{"formula": "6-atom Nb cluster on the clean buckled-dimer Ge(100)-p(2×2) surface", "case": "without surface reaction", "xc": "HSE06+D3(BJ)//r²SCAN+rVV10", "remark": "the same calculation in r2SCAN+rVV10 missed its lab check; an atom lies within the surface; may include a change of the surface itself; a larger cell may hold a lower, longer shape; rests on an intact structure that is metastable against reacting with the surface; the flat form isn't level", "energy difference between heaped or upright and flat-lying structures (former minus latter) [eV]": -0.87}